Calculated properties

We ran TM on TaPd3 in P21/m and found that its average DOS within approximately ±0.4 eV of the Fermi level is 0.443 states/eV per atom.
When Ti3RePd10Cu2 in Pmmm is calculated with PBEsol, the heat of formation is -0.31 eV atom⁻¹.
We ran HSE06 on the point defect Ag_Hg in HgZn3Te4 in Pmn21 (1 of 4 replaced) and found that its theoretical largest eigenvalue gap in the neighborhood of the Fermi level is 1.539 eV and its theoretical occupied-unoccupied gap is 0.000 eV.
We ran PBEsol on a thin film exposing the (110) face of AgCu3 (~8 Å thick ({100} of the parent cubic lattice)) (remark: doubtful) and found that its vacuum work function is 4.54 eV.
We ran PBEsol on a thin film exposing the (110) face of MgNbCo2 (roughly 11 Å in thickness, outermost Mg sites occupied by Ag) and found that its average DOS within approximately ±0.2 eV of the Fermi level is 0.838 states/eV per atom.
We ran PBEsol on a (001) slab of BaSe3 in Cmcm (14.6 Å slab) and found that its E_vac − E_VBM is 4.36 eV.
When a (11-20) slab of RbAlPH in P63mc (4.0 Å slab) is calculated with HSE06, the E_vac − E_VBM is 4.13 eV.
We ran PBEsol on the point defect Sn_Ti in a sheet of HfZrTi2S8 (1 of 6 replaced) and found that its theoretical largest eigenvalue gap in the neighborhood of the Fermi level is 0.312 eV and its theoretical occupied-unoccupied gap is 0.312 eV.
We ran TASK on the point defect Mg_Pd in PdSe2 in Pa-3 (1 of 8 replaced) and found that its average DOS within approximately ±0.4 eV of the Fermi level is 0.504 states/eV per atom.
We ran r2SCAN on the neutral point defect V_Co in MnRuCoSi in F-43m (supercell of 32 atoms) (remark: doubtful) and found that its average DOS within approximately ±0.4 eV of the Fermi level is 0.499 states/eV per atom, its spin polarization near EF is 65.02 %, its net spin magnetic moment per cell is 29.82 Bohr magnetons and its maximum local spin moment is 3.374 Bohr magnetons.
We ran HSE06+D3(BJ) on the point defect Te_I in ZrI3 in P63/mcm (16.7% Te substitution) (remark: doubtful: a missing or small moment may come from starting with too little spin, or none) and found that its net spin magnetic moment per cell is 0.000 Bohr magnetons and its maximum local spin moment is 0.000 Bohr magnetons.
When a thin film exposing the (110) face of Ti3WRu2 (≈9-Å-thick layer) is calculated with r2SCAN, the average DOS within approximately ±0.2 eV of the Fermi level is 0.948 states/eV per atom.
We ran HSE06 on the neutral point defect V_At (site 3 of 4) in CdAt3 in C2 (supercell of 32 atoms) (remark: doubtful) and found that its theoretical largest eigenvalue gap in the neighborhood of the Fermi level is 0.977 eV.
We ran r2SCAN on NaTlO2 in P63/mmc and found that its unit-cell parameter a is 3.351 Å and its c-axis lattice parameter is 11.24 Å.
We ran r2SCAN+rVV10 on the neutral point defect Se_As (site 3 of 3) in Sc6As5Se in C2/m (36-atom cell, μi = μi(pure element)) (remark: doubtful: it includes the strain energy of another functional's geometry) and found that its formation energy is -0.68 eV.
We ran PBEsol on a neutral Pt vacancy (site 3 of 3) in La2ScPt4Ga3 in P-4m2 (30-atom cell, from the pure elements) and found that its formation energy is 2.75 eV.
When the point defect Nb_Ti in C15 TiCr2 (1 of 8 replaced) is calculated with HISS, the average DOS within approximately ±0.4 eV of the Fermi level is 0.349 states/eV per atom.
We ran r2SCAN on the neutral point defect V_Cs in Cs2PdI2Cl4 in I4/mmm (36-atom cell, μi = μi(pure element)) and found that its formation energy is 5.02 eV.
We ran r2SCAN+rVV10 on Ga5P2AsSb2 in Imm2 and found that its mh* (harmonic average over directions) is 0.126 m₀.
We ran PBEsol on a (100) slab of Y2Co2Ga in Cmmm (7.4 Å slab) and found that its magnetic moment is 0.19 μB per atom.
When the (100) surface of RhAu8 in I4/mmm (8.6 Å film) is calculated with vdW-DF3-opt1, the vacuum work function is 5.35 eV.
We ran HSE06 on the (10-10) surface of Zr6CuTe2 in P-62m (19.7 Å film) and found that its average DOS within approximately ±0.2 eV of the Fermi level is 0.714 states/eV per atom.
We ran WC on the point defect O_N (next to 1 Ga and 3 In) in InGaN2 in R3m (1 of 14 replaced) (remark: doubtful: it includes the strain energy of another functional's geometry) and found that its ΔE_sub is -1.97 eV.
We ran PBEsol on the neutral point defect V_Sb in PdSbSe in P213 (24-atom cell, μi = μi(pure element)) and found that its formation energy is 1.99 eV.